DFT results

Compound & System & Theory & Remark & PE vs. resting slab + distant projectile [eV] \\
\hline
monolayer of WSe2 & one impact of a neutral 50 eV Ar atom, incident along the normal, on a line that passes 1.12 Å from Se at the top and 1.16 Å from W 1.7 Å below the top, slab at 0 K, at the moment of the greatest force on the projectile & r²SCAN & not checked against measurements; one trajectory, not a mean & 19.94 \\